r2SCAN run on Na2CaMn2GeV2O12 (space group I4_1/acd, no. 142) finished: average volume per atom = 11.6 Å^3/atom
PBEsol run on Zr2GeIrTe2 (space group P-4m2, no. 115) finished: mass density = 9.38 g/cc, formation energy with respect to competing phases = 132 meV per atom, DOS at the Fermi level = 0.35 per eV per atom
r2SCANh run on Zn26PtO27 (space group I4/mmm, no. 139) finished: heat of formation = -1.49 eV/atom
r2SCAN+rVV10 run on KRhSe2 (space group R-3m, no. 166) finished: net spin moment = 0.00 Bohr magnetons per atom
r2SCAN run on Rb3GdSc2O6 (space group P6_3/mcm, no. 193) finished: mass density = 5.32 g/cc, formation energy with respect to competing phases = 16 meV per atom, cohesive energy = 5.51 eV/atom
r2SCAN run on CaCo7Si3 (space group I4/mmm) finished: mass density = 6.39 g/cc, formation energy with respect to competing phases = 39 meV per atom, cohesive energy = 4.77 eV/atom, DOS at the Fermi level = 0.48 per eV per atom
r2SCANh run on Li5InAs2Te (space group I-4m2, no. 119) finished: average volume per atom = 20.5 Å^3/atom
r2SCAN run on MoPt3 (space group C2/m, no. 12) finished: mass density = 18.64 g/cc, formation energy with respect to competing phases = -1 meV per atom, cohesive energy = 5.99 eV/atom, DOS at the Fermi level = 0.64 per eV per atom
r2SCAN run on NbMnSb (space group P4/nmm) finished: B0 = 95 GPa
r2SCAN+rVV10 run on Bi4TeI (space group P-3m1, no. 164) finished: net spin moment = 0.00 Bohr magnetons per atom
RPBE run on UZr2C3(103) surface (space group Immm, no. 71) finished: nitrogen adsorption energy calculated with the RPBE functional = -0.96 eV
r2SCAN run on ZnThN2 (space group Pnma, no. 62) finished: mass density = 9.83 g/cc, formation energy with respect to competing phases = -45 meV per atom, cohesive energy = 5.38 eV/atom